Calculated properties

According to RPBE + transition-state theory with a kT/h prefactor, regular Si–O bond, near-interface, SiO<sub>2</sub> on Al<sub>0.25</sub>Ga<sub>0.75</sub>N polar faces (1.4 Å into the amorphous SiO2 from interface 2, the N face, (000-1), of Al0.25Ga0.75N against SiO2, total charge 0, reaction: Si-O + H2 → Si-H + H-O) (remark: one path at one site in one model; the bonds that change differ from those named; the products have a lower arrangement; not checked against measurements) has a log10 of the backward rate constant in s⁻¹, including ZPE correction, at 125 °C of -3.4 and a log10 of the backward rate constant in s⁻¹, including ZPE correction, at 400 °C of 3.5. According to r2SCAN+rVV10 + transition-state theory with a kT/h prefactor, vacant O site near the boundary between non-crystalline Al<sub>2</sub>O<sub>3</sub> and non-crystalline SiO<sub>2</sub> (6.1 Å into the amorphous SiO2 from interface 1, total charge 0, reaction: among the atoms of Si-Si + HF, a step that breaks F-H and forms Si-H and Si-F) (remark: one path at one site in one model; a more direct path may be much lower; may include a change elsewhere in the stack; not checked against measurements) has a log10 of the backward rate constant in s⁻¹, including ZPE correction, at 125 °C of -40.4 and a log10 of the backward rate constant in s⁻¹, including ZPE correction, at 400 °C of -18.4. According to HISS + transition-state theory with a kT/h prefactor, Si dangling bond with two Si and one O back bonds near the Si(001)/HfSiO<sub>4</sub> interface (0.6 Å into the Si from interface 2, the lower (001) face of Si against HfSiO4, total charge 0, reaction: Si-Cl + H2O → Si-OH + HCl) (remark: one path at one site in one model; more than one step, with one saddle converged; not checked against measurements) has a log10 of the backward rate constant in s⁻¹, including ZPE correction, at 125 °C of 10.9 and a log10 of the backward rate constant in s⁻¹, including ZPE correction, at 400 °C of 12.0. According to r2SCAN + transition-state theory with a kT/h prefactor, a regular Si-O bond near the interface of SiO2 on relaxed Si0.25Ge0.75(001) (0.4 Å into the Si0.25Ge0.75 from interface 1, total charge 0, reaction: Si-O + H2 → Si-H + H-O) (remark: one path at one site in one model; the products have a lower arrangement; not checked against measurements) has a log10 of the backward rate constant in s⁻¹, including ZPE correction, at 125 °C of 3.9 and a log10 of the backward rate constant in s⁻¹, including ZPE correction, at 400 °C of 7.8. According to r2SCAN+rVV10 + transition-state theory with a kT/h prefactor, an O vacancy near the interface of SiO<sub>2</sub> on 4H-SiC, polar (0001)/(000-1) faces (5.2 Å into the amorphous SiO2 from interface 1, the Si face, (0001), of 4H-SiC against SiO2, total charge 0, reaction: Si-Si + a free H atom → Si• + H-Si, or a bridge of H) (remark: one path at one site in one model; more than one step, with one saddle converged; not checked against measurements) has a log10 of the backward rate constant in s⁻¹, including ZPE correction, at 125 °C of -9.1 and a log10 of the backward rate constant in s⁻¹, including ZPE correction, at 400 °C of 0.1.